DFT results

- monoclinic Lu4Te3S3 [Pm]: PBEsol+D3(BJ) (remark: doubtful: it includes the strain energy of another functional's geometry) E_mix (ref. Lu2Te3 and Lu2S3, both P21/m) 27.15 meV per atom